Calculated properties

r2SCAN on r2SCAN+rVV10 geometries run on unpassivated germanium (100) in the p(2×2) tilted-dimer structure, surface Ge atom (bonded to 3 Ge, and to Al of the adsorbate; 0.2 Å below the adsorbate-free surface's top heavy atom) beside the adsorbed product of the step AlMe2(OiPr) → AlMe(OiPr)* + Me*, coverage = 0.78/nm2 (remark: the product may have lower forms) finished: Bader charge of Ge (ground state) = -0.56 e, Bader charge of Ge (with the core hole, counting its charge) = -0.79 e